Relaxed structures from a DFT study of interstitial Cu at the In core of the 30° Shockley partial in InP (F-43m)

They can include metastable forms and reference structures, such as a clean host or a free molecule. Learned potentials proposed many of the starting structures, and made any amorphous part.

The defect in the dipole's cell (CuIn288P288, charge +3), relaxed in r2SCAN:
577
Lattice="22.3452 -20.4671 0.9988 21.172 20.4671 -0.9253 0 0 16.707" pbc="T T T"
P 13.006 9.784 -0.4
In 27.534 7.24 -0.261
P 27.512 9.787 -0.259
In 15.436 10.616 -0.278
In 29.906 10.65 -0.339
P 15.47 13.182 -0.259
P 17.893 6.387 -0.227
P 25.14 6.378 -0.194
In 20.308 7.227 -0.193
P 20.284 9.782 -0.21
In 22.694 10.63 -0.206
P 22.7 13.185 -0.17
In 17.896 14.032 -0.178
In 25.104 14.039 -0.204
In 25.197 3.827 -0.136
P 17.968 16.595 -0.088
P 25.131 16.592 -0.122
In 20.396 17.466 -0.065
In 15.857 0.442 0.037
In 22.94 0.416 0.036
P 13.521 -0.479 0.14
In 20.703 -2.983 0.176
In 27.998 -2.999 0.247
In 13.549 -3.032 0.293
P 30.526 -7.238 0.399
P 32.97 -3.761 0.384
In 11.177 -6.56 0.482
In 32.945 -6.359 0.492
P 11.227 -4.048 0.493
P 8.739 -7.28 0.62
In 6.347 -3.002 0.734
In 35.422 -3.03 0.804
P 6.393 -0.441 0.869
In 4.06 0.47 0.988
P 42.96 -0.442 1.094
P 35.722 -0.46 1.169
In 40.577 0.431 1.154
P 4.407 3.003 1.241
In 6.861 3.83 1.303
P 6.921 6.387 1.421
In 35.998 3.943 1.468
P 35.982 6.471 1.537
P 9.975 -0.636 1.629
In 33.563 0.683 1.567
In 9.36 7.195 1.62
P 11.892 2.92 1.718
P 33.575 3.161 1.69
In 31.141 7.298 1.704
P 31.135 9.835 1.735
In 11.793 10.654 1.671
In 14.302 3.823 1.846
P 14.244 6.38 1.766
P 28.756 6.413 1.827
P 16.655 9.783 1.823
In 26.304 10.638 1.835
In 28.774 3.87 1.858
P 21.52 6.378 1.904
In 16.667 7.223 1.852
In 23.924 7.232 1.89
P 23.901 9.783 1.88
In 19.074 10.627 1.877
P 19.095 13.186 1.912
P 26.305 13.188 1.871
In 21.51 14.041 1.929
P 19.18 2.975 1.956
P 26.41 2.971 1.96
In 21.586 3.825 1.971
P 21.57 16.599 2.018
In 23.982 17.468 1.993
P 24.184 -0.443 2.124
P 31.401 -0.435 2.079
In 12.244 0.41 2.143
In 19.343 0.427 2.137
In 26.572 0.422 2.088
In 21.948 -16.613 2.243
P 16.946 -0.427 2.187
P 19.53 -17.479 2.29
P 22.008 -14.057 2.33
In 24.428 -13.208 2.339
In 21.999 -6.39 2.342
P 21.933 -3.835 2.268
In 17.102 -2.978 2.3
In 24.342 -2.996 2.279
In 17.226 -13.168 2.381
P 17.208 -10.624 2.419
P 24.448 -10.648 2.372
In 19.62 -9.783 2.371
In 26.87 -9.809 2.42
P 19.588 -7.231 2.357
P 26.863 -7.243 2.391
In 14.754 -6.398 2.445
P 14.709 -3.845 2.407
P 29.253 -3.831 2.371
In 31.679 -2.998 2.429
In 29.285 -6.406 2.468
In 9.963 -3.098 2.474
P 31.726 -10.692 2.567
In 12.377 -9.806 2.56
P 12.358 -7.263 2.606
P 34.161 -7.227 2.612
In 7.531 -6.428 2.712
In 36.603 -6.434 2.818
P 7.559 -3.88 2.772
In 7.825 0.43 2.799
P 36.659 -3.86 2.895
In 39.107 -3.018 2.999
P 2.974 -0.44 3.095
P 39.323 -0.453 3.21
In 0.592 0.437 3.151
In 36.979 0.48 3.258
P 8.136 2.929 3.375
P 37.087 3.016 3.563
In 34.784 7.284 3.647
In 10.594 3.72 3.746
P 10.584 6.305 3.73
In 32.317 3.96 3.781
P 32.363 6.48 3.785
In 13.001 7.203 3.837
P 13.007 9.781 3.777
In 29.919 10.677 3.824
In 27.531 7.261 3.911
P 27.521 9.807 3.916
In 15.432 10.625 3.901
P 15.458 13.195 3.923
P 15.526 2.97 3.971
P 29.978 3.021 3.966
In 17.95 3.817 4.029
In 25.194 3.838 4.035
P 17.887 6.373 3.952
P 25.142 6.387 3.979
In 20.303 7.222 3.987
P 20.287 9.779 3.967
In 22.698 10.634 3.972
P 22.716 13.192 4.007
In 17.886 14.033 3.999
In 25.125 14.054 3.974
In 30.116 0.483 4.1
P 22.807 2.97 4.068
P 17.945 16.597 4.09
P 25.192 16.614 4.054
In 20.373 17.46 4.112
P 27.776 -0.453 4.205
P 20.579 -0.44 4.212
In 15.66 0.426 4.238
In 22.964 0.42 4.194
P 23.132 -17.474 4.328
In 25.557 -16.612 4.336
In 20.718 -2.991 4.35
In 18.347 -16.602 4.388
P 25.628 -14.056 4.432
In 20.809 -13.198 4.424
P 23.212 -7.239 4.438
In 18.379 -6.392 4.448
P 18.318 -3.84 4.381
P 25.574 -3.843 4.388
In 27.989 -3.008 4.429
P 13.222 -0.434 4.368
P 18.39 -14.05 4.464
In 28.054 -13.216 4.501
P 28.088 -10.651 4.52
P 20.815 -10.642 4.459
In 16.006 -9.791 4.519
In 23.233 -9.798 4.457
P 15.975 -7.245 4.516
In 25.63 -6.406 4.468
In 13.477 -2.982 4.473
P 13.602 -10.652 4.615
In 30.516 -9.816 4.636
P 30.526 -7.234 4.579
P 32.968 -3.75 4.592
In 32.946 -6.362 4.679
In 11.114 -6.349 4.666
P 11.059 -3.763 4.685
P 8.733 -7.246 4.792
In 6.436 -2.997 4.903
In 35.441 -3.061 4.993
P 6.737 -0.439 4.993
In 4.295 0.427 5.13
P 42.867 -0.444 5.271
In 40.488 0.437 5.336
P 35.824 -0.499 5.358
P 4.446 2.981 5.407
In 6.886 3.813 5.46
P 6.932 6.376 5.584
In 33.66 0.564 5.747
In 35.956 3.911 5.695
P 35.957 6.444 5.735
In 9.364 7.195 5.788
In 11.795 10.651 5.846
P 11.842 2.886 5.925
P 33.479 3.089 5.897
P 14.23 6.357 5.948
In 31.122 7.319 5.861
P 31.13 9.85 5.899
In 14.273 3.792 6.035
In 28.752 3.889 6.048
P 28.745 6.424 6.001
In 16.656 7.212 6.027
P 16.65 9.775 5.995
In 26.304 10.629 6.016
P 19.19 2.974 6.131
P 26.396 2.976 6.136
In 21.594 3.824 6.149
P 21.524 6.376 6.081
In 23.927 7.228 6.07
P 23.901 9.779 6.058
In 19.071 10.623 6.052
P 19.096 13.184 6.082
P 26.299 13.179 6.055
In 21.512 14.042 6.099
In 23.987 17.478 6.149
P 31.383 -0.405 6.229
P 21.575 16.601 6.18
P 16.969 -0.436 6.284
P 24.15 -0.45 6.302
In 19.361 0.425 6.274
In 26.522 0.429 6.251
In 21.934 -16.611 6.42
P 19.512 -17.478 6.463
P 22 -14.056 6.507
In 24.419 -13.2 6.516
P 24.445 -10.643 6.548
P 19.579 -7.238 6.541
In 21.991 -6.398 6.522
P 14.71 -3.853 6.533
P 21.924 -3.842 6.453
In 17.102 -2.986 6.456
In 24.332 -3.002 6.458
In 17.21 -13.186 6.567
P 17.197 -10.637 6.606
In 19.611 -9.792 6.553
In 26.868 -9.807 6.6
P 26.862 -7.241 6.57
In 14.76 -6.404 6.601
P 29.245 -3.824 6.556
In 12.105 0.403 6.564
P 31.728 -10.694 6.741
In 12.378 -9.809 6.693
P 12.361 -7.268 6.693
In 29.285 -6.407 6.651
In 31.679 -3.03 6.663
P 34.163 -7.232 6.791
Cu 31.536 1.866 6.847
In 7.526 -6.444 6.902
In 9.928 -3.098 6.914
In 36.598 -6.42 7.011
P 7.529 -3.901 6.994
P 36.645 -3.846 7.11
In 39.096 -3.015 7.186
P 2.997 -0.427 7.179
In 7.683 0.447 7.225
In 0.604 0.436 7.26
P 39.292 -0.452 7.418
In 36.935 0.465 7.575
P 8.092 2.964 7.577
P 9.934 -0.627 7.739
P 37.09 3.011 7.758
In 34.79 7.327 7.845
In 10.562 3.74 7.942
P 10.575 6.319 7.909
P 32.348 6.57 7.957
In 12.996 7.207 8.014
P 13.007 9.783 7.954
In 29.906 10.649 8.007
P 15.556 2.974 8.145
P 29.98 3.012 8.14
In 32.351 4.09 8.13
P 17.895 6.386 8.127
In 27.532 7.238 8.109
P 20.285 9.781 8.143
P 27.512 9.784 8.099
In 15.435 10.621 8.075
In 22.695 10.63 8.15
P 15.469 13.189 8.096
In 17.966 3.835 8.201
In 25.199 3.828 8.232
P 25.139 6.377 8.162
In 20.309 7.227 8.164
P 22.7 13.185 8.184
In 17.896 14.034 8.172
In 25.105 14.038 8.151
P 25.131 16.591 8.231
P 22.808 2.965 8.252
P 17.967 16.596 8.259
In 20.394 17.467 8.283
P 27.675 -0.484 8.363
P 20.54 -0.433 8.397
In 15.861 0.442 8.391
In 22.939 0.414 8.384
In 30.006 0.377 8.448
P 23.137 -17.477 8.491
In 25.564 -16.616 8.493
In 20.701 -2.984 8.528
P 13.524 -0.479 8.494
In 18.341 -16.605 8.566
P 18.389 -14.053 8.645
P 25.63 -14.06 8.596
In 20.805 -13.202 8.603
P 20.814 -10.648 8.636
In 23.23 -9.805 8.636
P 23.206 -7.249 8.615
In 18.368 -6.383 8.627
In 25.622 -6.418 8.647
P 25.554 -3.859 8.565
P 18.296 -3.829 8.56
In 13.55 -3.032 8.646
In 27.967 -3.035 8.624
In 28.061 -13.231 8.667
P 28.088 -10.663 8.694
In 15.996 -9.775 8.7
P 15.958 -7.226 8.697
P 13.58 -10.6 8.795
In 30.515 -9.823 8.811
P 30.525 -7.242 8.758
In 11.178 -6.56 8.834
P 11.228 -4.048 8.845
P 32.986 -3.771 8.782
In 32.948 -6.37 8.858
P 8.739 -7.281 8.969
In 6.348 -3.004 9.087
In 35.432 -2.944 9.197
P 6.393 -0.443 9.219
In 4.061 0.468 9.336
P 42.947 -0.44 9.432
In 40.56 0.428 9.493
P 35.596 -0.393 9.576
P 4.408 3.002 9.592
In 6.861 3.829 9.656
P 6.921 6.386 9.774
In 35.951 3.917 9.884
P 35.975 6.455 9.909
P 9.975 -0.636 9.983
In 9.36 7.194 9.973
In 11.795 10.651 10.025
P 11.892 2.92 10.071
P 33.545 3.139 10.093
P 14.244 6.379 10.12
In 31.129 7.33 10.092
P 31.13 9.86 10.089
In 14.302 3.822 10.199
P 28.764 6.386 10.182
In 16.667 7.223 10.204
P 16.655 9.782 10.172
P 23.903 9.781 10.235
In 19.074 10.628 10.23
In 26.306 10.635 10.195
P 26.305 13.186 10.226
P 19.184 2.974 10.311
P 26.425 2.96 10.319
In 21.591 3.823 10.331
In 28.801 3.841 10.336
P 21.523 6.376 10.259
In 23.928 7.228 10.253
P 19.095 13.187 10.262
In 21.509 14.043 10.281
In 23.981 17.469 10.345
P 31.284 -0.483 10.427
P 21.569 16.601 10.367
P 24.155 -0.452 10.484
P 16.952 -0.425 10.541
In 12.245 0.41 10.497
In 19.351 0.427 10.494
In 26.536 0.409 10.482
P 19.523 -17.483 10.632
In 21.94 -16.617 10.59
P 21.922 -3.842 10.623
In 24.329 -3.005 10.64
P 22.003 -14.062 10.681
In 17.215 -13.175 10.747
In 24.423 -13.215 10.691
P 24.441 -10.656 10.725
In 19.616 -9.788 10.727
P 26.85 -7.259 10.746
P 19.582 -7.236 10.711
In 21.993 -6.396 10.697
P 29.222 -3.86 10.735
In 17.104 -2.977 10.654
In 33.516 0.665 10.686
P 17.204 -10.629 10.775
In 26.863 -9.821 10.775
In 14.756 -6.394 10.799
In 29.27 -6.426 10.828
P 14.711 -3.842 10.761
In 9.963 -3.099 10.828
In 31.64 -3.006 10.8
P 31.727 -10.694 10.921
In 12.379 -9.798 10.921
P 12.358 -7.256 10.96
P 34.167 -7.234 10.97
In 7.533 -6.432 11.066
P 7.56 -3.883 11.125
In 36.602 -6.416 11.173
In 7.823 0.429 11.152
P 36.668 -3.848 11.258
In 39.117 -3.016 11.354
P 2.973 -0.44 11.442
In 0.589 0.436 11.492
P 39.367 -0.463 11.562
In 36.989 0.382 11.652
P 8.134 2.927 11.729
P 37.112 2.959 11.916
In 34.781 7.294 12.015
In 10.592 3.719 12.099
P 10.583 6.304 12.084
P 13.007 9.778 12.132
In 32.388 4.009 12.207
P 32.352 6.527 12.157
In 13 7.202 12.191
In 29.919 10.678 12.192
P 15.526 2.97 12.325
P 17.887 6.373 12.305
P 25.151 6.379 12.336
In 20.303 7.223 12.341
In 27.547 7.245 12.279
P 20.286 9.78 12.32
P 27.525 9.795 12.271
In 15.432 10.622 12.251
In 22.697 10.636 12.326
P 15.462 13.189 12.269
In 25.123 14.056 12.327
P 22.818 2.968 12.425
P 30.06 2.959 12.357
In 17.95 3.816 12.382
In 25.211 3.827 12.407
P 22.715 13.194 12.36
In 17.887 14.03 12.353
P 17.953 16.591 12.445
P 25.19 16.615 12.407
In 30.122 0.382 12.547
In 20.376 17.459 12.465
P 27.742 -0.461 12.582
P 20.584 -0.438 12.573
In 15.662 0.426 12.591
In 22.971 0.419 12.57
P 23.13 -17.475 12.674
In 18.336 -16.617 12.736
In 25.555 -16.614 12.686
P 25.558 -3.854 12.744
P 18.319 -3.837 12.736
In 20.718 -2.989 12.708
P 13.224 -0.433 12.722
P 18.395 -14.06 12.818
P 25.628 -14.058 12.783
In 20.807 -13.203 12.776
P 20.814 -10.646 12.813
In 23.23 -9.803 12.811
P 23.206 -7.245 12.793
In 18.381 -6.389 12.803
In 25.623 -6.413 12.824
In 13.477 -2.981 12.828
In 27.969 -3.012 12.796
In 28.054 -13.217 12.854
P 28.089 -10.653 12.874
In 16.009 -9.785 12.876
P 15.977 -7.239 12.87
P 30.532 -7.237 12.931
P 32.993 -3.749 12.925
P 13.606 -10.64 12.972
In 30.517 -9.815 12.989
In 11.114 -6.347 13.022
In 32.95 -6.343 13.028
P 11.058 -3.761 13.039
P 8.732 -7.245 13.149
In 6.434 -2.998 13.256
P 6.733 -0.439 13.346
In 35.464 -2.99 13.352
In 4.29 0.428 13.482
In 33.606 0.66 13.503
P 42.895 -0.448 13.624
In 40.521 0.431 13.684
P 35.847 -0.478 13.782
P 4.442 2.981 13.759
In 6.883 3.813 13.814
P 6.931 6.375 13.938
In 35.974 3.92 14.013
P 35.989 6.457 14.083
In 9.363 7.195 14.142
P 33.591 3.104 14.243
In 11.794 10.654 14.199
P 11.841 2.886 14.279
P 14.229 6.357 14.302
In 31.133 7.319 14.257
P 16.65 9.773 14.347
P 31.13 9.852 14.267
In 14.272 3.792 14.388
In 28.806 3.844 14.405
P 21.525 6.377 14.433
P 28.76 6.396 14.36
In 16.655 7.211 14.379
In 23.93 7.227 14.421
P 23.901 9.779 14.41
In 19.07 10.623 14.405
In 26.305 10.629 14.366
P 19.096 13.183 14.437
P 26.299 13.179 14.407
P 19.189 2.975 14.483
P 26.425 2.968 14.499
In 21.594 3.824 14.501
In 21.511 14.042 14.453
P 21.575 16.601 14.537
In 23.986 17.479 14.504
P 16.969 -0.435 14.639
P 31.507 -0.384 14.608
In 19.36 0.426 14.631
P 24.168 -0.446 14.678
In 26.553 0.418 14.657
P 19.525 -17.48 14.809
In 21.939 -16.611 14.77
P 21.928 -3.838 14.81
In 17.102 -2.985 14.811
In 24.336 -2.998 14.818
P 22.005 -14.055 14.858
In 17.224 -13.172 14.917
In 24.422 -13.199 14.869
P 24.447 -10.642 14.901
In 19.62 -9.784 14.907
P 19.585 -7.231 14.896
P 26.866 -7.241 14.922
In 21.996 -6.393 14.878
P 14.711 -3.851 14.887
P 29.261 -3.826 14.897
In 31.675 -2.929 14.94
In 12.104 0.403 14.917
P 17.209 -10.625 14.959
In 12.376 -9.805 15.05
In 26.87 -9.805 14.953
P 12.361 -7.264 15.048
In 14.761 -6.402 14.956
In 29.287 -6.397 14.997
P 31.728 -10.694 15.095
P 34.164 -7.232 15.139
In 7.526 -6.444 15.26
P 7.528 -3.901 15.348
In 9.927 -3.098 15.268
In 36.603 -6.433 15.356
P 36.668 -3.868 15.443
In 39.11 -3.012 15.539
P 3.001 -0.427 15.537
In 0.609 0.438 15.62
In 7.68 0.446 15.579
P 39.362 -0.458 15.782
In 37.01 0.463 15.84
P 8.09 2.964 15.931
P 9.932 -0.626 16.093
P 37.13 3.008 16.084
In 34.775 7.315 16.172
In 10.56 3.74 16.296
In 32.356 3.953 16.29
P 10.574 6.319 16.263
P 32.365 6.484 16.318
In 12.995 7.208 16.368
P 15.555 2.975 16.498
P 30.015 3.009 16.507
In 30.185 0.465 16.62
P 22.805 2.967 16.602
In 17.964 3.836 16.553
P 27.818 -0.443 16.739
P 23.137 -17.475 16.847
In 25.564 -16.615 16.848
P 20.541 -0.432 16.754
In 18.366 -16.602 16.915
P 18.298 -3.828 16.915
P 25.583 -3.839 16.918
P 25.631 -14.058 16.95
P 18.404 -14.049 16.994
In 20.816 -13.195 16.955
In 28.061 -13.228 17.022
P 28.09 -10.66 17.048
P 20.824 -10.64 16.99
In 15.994 -9.778 17.05
In 23.239 -9.795 16.989
P 23.219 -7.238 16.969
In 18.368 -6.382 16.981
In 25.636 -6.4 16.997
P 13.58 -10.609 17.146
P 15.959 -7.228 17.05
In 30.515 -9.819 17.164
